Task: estimate the transition-state theory on r²SCAN+rVV10 result for the reaction MoCl5 → MoCl5* (between the inhibitors) at a full inhibitor layer of 1-hexyne (bound by BuCCH → C6H9* + ½ H2; 5.9 per nm²), less one molecule per cell, on clean (110) facet of Mo (1.54 nm² periodic slab, gas held at 10 Pa) (remark: not checked against measurements; from a constrained structure, not a true saddle; the adsorbed precursor is ionized, so this holds only at about one per cell; the top may be a constrained point on the way into the layer; with estimated vibrations).
Answer: log10 of the first-order pre-exponential factor for reaction of the adsorbed species in s⁻¹ at 400 °C 12.2 and log10 k_fwd (k_fwd in s⁻¹, adsorbed reactant) at 400 °C 7.4

Q: What does RPBE on r²SCAN+rVV10 geometries give for a T-phase (P4mm) KNbO3 (001) layer between two grounded Al (001) contacts (16 cation planes thick, ending in NbO2 below and KO above, fcc Al strained to fit the film, abrupt single-domain model, at the bottom electrode) (remark: the same calculation in r2SCAN+rVV10 missed its lab check; an electrode reconstructed; sensitive to the k-mesh; carriers spilled into the film in r2SCAN+rVV10, so barriers and fields reflect a pinned band edge, not the interface; includes any change in the interface's bonding)?
A: The Φ_n(P away from electrode) − Φ_n(P toward electrode) is 0.02 eV.

Task: estimate the DFT (r2SCAN) result for the (100) twin boundary in monoclinic HfO2.
Answer: largest interstitial void radius, measured to the nearest nucleus 2.03 angstrom

Q: What does DFT (PBEsol) give for monoclinic (P21/c) HfO2 with N on 3.12% of the anion sites and F on 3.12% of the anion sites (stress-free, Hf32O60N2F2 cell)?
A: The mean strain-clamped static permittivity, electronic plus ionic is 18.0, the smallest principal component of the clamped static dielectric tensor is 15.2, the second-largest principal static permittivity at constant strain is 18.9 and the highest principal static relative permittivity at constant strain is 20.0.

Task: estimate the DFT (r2SCAN) result for the Ti-doped Σ3 (111)[1-10] coherent twin grain boundary of fcc Cu (replacing Cu, 1.51 solute atoms per nm²) (remark: the solute's site lies off the boundary plane).
Answer: minimum Ti-Cu internuclear distance 2.56 angstrom, Ti solute Bader net charge 1.39 e and change in grain boundary normal expansion with respect to the clean boundary 0.03 angstrom

Task: estimate the DFT (r2SCAN) result for an In atom (bonded to 5 O; to 6 O without the defect; 2.99 Å from the defect) at interstitial H (charge -1; as a hydroxyl; nearest metals Ga at 2.5 Å, In at 2.6 Å, In at 2.8 Å, In at 2.9 Å and In at 3.0 Å) in amorphous indium-gallium oxide (1:1 In:Ga) (remark: such values missed their lab check, which had only other elements; a learned potential made the glass; metals trap two of the electrons, and in HSE06 such forms are almost never as stable as charge +1; includes a lasting rearrangement of the glass).
Answer: C_Q(¹¹⁵In) 286 MHz and quadrupolar asymmetry parameter η_Q 0.65

Q: What does DD-PBE0 give for an O vacancy holding two H in amorphous In-Ga-Zn oxide (In:Ga:Zn = 1:2:1) (mean across sites) (remark: a learned potential made the glass; not checked against measurements; a larger cell would probably lower r2SCAN's barrier at some sites)?
A: The lowest energy barrier for two metal-bonded hydrogen atoms to combine into H2 in a single hop (charge state 0) is 1.32 eV.

Q: What does scalar-relativistic PBE0 give for an isolated neutral F–Y atom pair (zero of energy at infinitely separated atoms, lowest electronic state obtained) (remark: not checked against measurements)?
A: The interaction potential at an internuclear distance of 0.45 Å is 979.4 eV, the interaction potential at an internuclear distance of 0.5 Å is 731.8 eV, the interaction potential at an internuclear distance of 0.6 Å is 421.7 eV, the interaction potential at an internuclear distance of 0.7 Å is 241.5 eV, the interaction potential at an internuclear distance of 0.8 Å is 138.5 eV and the interaction potential at an internuclear distance of 0.9 Å is 80.41 eV.

Task: estimate the binary-encounter-Bethe (BEB) theory on Hartree-Fock orbitals with an ωB97M-V threshold result for gaseous FeO(OH)2 (name: dihydroxooxoiron) (remark: not checked against measurements; its ionization threshold is unsure; Hartree-Fock's electronic state may differ from DFT's).
Answer: peak total electron-impact ionisation cross-section 7.44 Å² and E(σ_max) for electron-impact ionization 104 eV

Q: What does HISS give for a Si dangling bond (backed by three O) with added F near the interface of SiO2 on Si(001) (model 4) (at a depth of 3.8 Å in amorphous SiO2 from interface 1) (remark: one site in one model; shallow levels aren't counted; a lower structure may be missing)?
A: The single stable charge state over the full range of E_F in the Si gap is 0.00 e.

Task: estimate the hybrid DFT (HSE06) result for substitutional Ru in silicon (Si) (remark: a further charge may be stable).
Answer: only stable charge state 0.00 e

Task: estimate the scalar-relativistic r²SCAN result for an isolated pair of neutral C and Ni atoms (lowest electronic state found, relative to the separate atoms) (remark: not checked against measurements).
Answer: interaction potential at an internuclear distance of 0.1 Å 11827.1 eV, interaction potential at an internuclear distance of 0.125 Å 8220.8 eV, interaction potential at an internuclear distance of 0.15 Å 5964.8 eV, interaction potential at an internuclear distance of 0.2 Å 3389.6 eV, interaction potential at an internuclear distance of 0.25 Å 2081.1 eV and interaction potential at an internuclear distance of 0.3 Å 1365.3 eV

Task: estimate the optB88-vdW//r²SCAN+rVV10 result for the reaction [C4H7O]* + HfCl4 → Cl* + [C4H7O]HfCl3* at a full inhibitor layer of butanal (bound by butanal → C4H7O* + ½ H2; 5.6 per nm²), less one molecule per cell, on clean (100) surface of TiN (in-plane cell area 1.78 nm²) (remark: not checked against measurements; in the adsorbed product the ligand only bridges to the surface).
Answer: reaction energy before product desorption, relative to the separated reactants -1.92 eV

Task: estimate the hybrid DFT (HSE06) result for intralayer O interstitial in free-standing monolayer 2H-MoTe2 (remark: such sites, shapes and spins missed their lab check).
Answer: total spin magnetization for charge state +1 1 μB, shortest O–Mo bond length, charge state +1 2.11 angstrom, q_Bader(O), charge state +1 -1.08 e, total spin magnetization for charge state 0 0.0 μB, shortest O–Mo bond length, charge state 0 2.07 angstrom and q_Bader(O), charge state 0 -1.21 e

Task: estimate the DD-RSH-CAM result for a substitutional As impurity at the O site in zircon (ZrSiO4) (remark: this method missed its lab check on levels).
Answer: ZPL for capture of a valence-band hole (initial charge state -1) 5.21 eV, Franck–Condon shift for hole capture at charge -1 0.96 eV, average phonon energy for hole capture in charge state -1 73 meV, lower bound on the Huang–Rhys factor S for hole capture in charge state -1 13.2, classical hole capture barrier (q = -1) 4.69 eV and luminescence band maximum for radiative capture of a hole by the defect with charge -1 4.25 eV

Task: estimate the transition-state theory on r²SCAN-D4//PBE0-D3(BJ) result for the gas-phase reaction SiMe3(NEtMe) → SiHMe3 + MeN=CHMe (remark: not checked against measurements).
Answer: log10 of the high-pressure-limit rate constant in s⁻¹ at 200 °C -20.7, log10 of the high-pressure-limit rate constant in s⁻¹ at 300 °C -14.7 and log10 of the high-pressure-limit rate constant in s⁻¹ at 400 °C -10.6